Calculated properties

The (110) facet of ordered Hf₀.₅Zr₀.₅Ru (Fm-3m, cubic) was studied in r2SCAN meta-GGA, where its surface formation energy equals 2.39 J m-2.
V₄AlSnC₂ (P-6m2, hexagonal) was studied in r2SCAN meta-GGA, where its formation energy equals -0.46 eV per atom.
Pr₇ZrNi₈Bi₈ (F-43m, cubic) was studied in HSE06 hybrid DFT, where its mass per unit volume equals 9.41 g/cm^3 and its decomposition energy (negative if stable) equals 19 meV/atom.
B31 RhSi was studied in r2SCAN meta-GGA (remark: metallic, and in good metals electrons carry most of the heat), where its mean sound velocity (Debye average) equals 4.01 km/s, its maximum sound velocity over all directions equals 7.48 km/s, its slowest speed of sound in any crystal direction equals 2.83 km/s, its polycrystalline acoustic impedance equals 52.9 MRayl and its κ_min (Cahill, 300 K) equals 1.13 W/(m·K).
PtGa (P6₃/mmc, hexagonal) was studied in r2SCAN meta-GGA, where its mass per unit volume equals 13.04 g/cm^3, its decomposition energy (negative if stable) equals -72 meV/atom, its cohesive energy (E_coh) equals 4.97 eV per atom and its total DOS at the Fermi energy equals 0.23 per eV per atom.
Within the study of adsorption in HSE06+D4 (starting from r2SCAN's structures), the (100) surface of Mg2Mn3O8 (C2/m) is found to have an E_ads(H) from HSE06+D4 of -0.41 eV.
Within HSE06 with spin-orbit coupling where it matters, at 300 K, AgZn₂InTe₄ (I-4, tetragonal) (carriers: holes) is found to have a HSE06 hole DOS mass of 0.65 m_0.
Within r2SCAN meta-GGA, MgSnP₂ (I-42d, tetragonal) is found to have an ion-clamped dielectric constant (r²SCAN) of 8.08.
Within DD-r2SCANH with spin-orbit coupling, Cu3VSe4 (P-43m) is found to have an E_g^dir − E_g (DD-r2SCANH) of 0.36 eV.
Within r2SCAN meta-GGA, NaScHfO₄ (Pmc2₁, orthorhombic) is found to have an ion-clamped dielectric constant (r²SCAN) of 3.88.
Within r2SCAN+rVV10, Sc₅Se₄ (I4/m, tetragonal) is found to have an elongation of the Wulff shape of 1.45, a flatness of the Wulff construction of 1, a largest {hkl} Wulff area fraction of 57 %, a mean surface energy of the equilibrium morphology of 0.76 J m-2, an E_f of a 5 nm nanoparticle of -1.371 eV per atom and a particle sphericity from the Wulff construction of 0.88.
Within RPBE, the (11-20) facet of IrO₃ (R-3c, rhombohedral) (remark: relaxed again to a volume 8% larger than its try's) is found to have an OH adsorption energy (RPBE) of 1.30 eV and an OH adsorption energy minus OOH adsorption energy using the RPBE functional of -3.03 eV.
Within r2SCAN meta-GGA, NbIr (Pmma, orthorhombic) is found to have a mass per unit volume of 14.92 g/cm^3, a decomposition energy (negative if stable) of 7 meV/atom, a cohesive energy (E_coh) of 7.33 eV per atom and a total DOS at the Fermi energy of 0.77 per eV per atom. Experimentally, NbIr (L1_0, P4/mmm) has a density of 15.2 g/cm³.
Within a hydrogen-like model (on r2SCAN+rVV10's band mass), the point defect I_Te in Ca₃MgTe₄ (P4/mmm, tetragonal) (remark: a hydrogen-like estimate) is found to have a HSE06 depth of the defect's deepest level from the nearer band edge of 0.00 eV and a HSE06 donor transition level of the dopant below the conduction-band minimum of 0.00 eV.
Within a fit to the RPA's screening (on r2SCAN's bands), Zn₃Se₂S (Cc, monoclinic) is found to have a range-separation parameter of 1.24 Å⁻¹.
The (210) facet of Mn₂VGe (Fm-3m, cubic) was studied in r2SCAN meta-GGA, where its surface formation energy equals 1.56 J m-2.
Within r2SCAN+rVV10, Dy₅GeSe₄ (I4/m, tetragonal) is found to have a formation energy of -1.95 eV per atom.
witherite (BaCO₃) (Pnma, orthorhombic) was studied in r2SCAN meta-GGA, where its mass per unit volume equals 4.30 g/cm^3 and its cohesive energy (E_coh) equals 6.09 eV per atom. Measurements on it find a density of 4.3 g/cm³ (288 K).
Co3Pt (Pm-3m) was studied in r2SCAN meta-GGA, where its G equals 100 GPa and its elastic modulus (E) equals 259 GPa.
Within r2SCAN+rVV10, zincblende AlN (remark: no self-trapped carrier was found) is found to have a hole self-trapping energy of 0.00 eV.
ScNi (Pm-3m, cubic) was studied in r2SCAN+rVV10, where its mass per unit volume equals 5.58 g/cm^3, its decomposition energy (negative if stable) equals -49 meV/atom, its cohesive energy (E_coh) equals 5.02 eV per atom and its total DOS at the Fermi energy equals 0.65 per eV per atom.
AgRhS₂ (P2₁/m, monoclinic) was studied in r2SCAN meta-GGA, where its ion-clamped dielectric constant (r²SCAN) equals 12.06.
The (10-12) facet of BaAu₂ (P6/mmm, hexagonal) was studied in r2SCAN meta-GGA, where its surface formation energy equals 0.65 J m-2.
The (21-30) facet of Ce₃Rh₄ (R-3, rhombohedral) was studied in r2SCAN meta-GGA, where its surface formation energy equals 1.18 J m-2.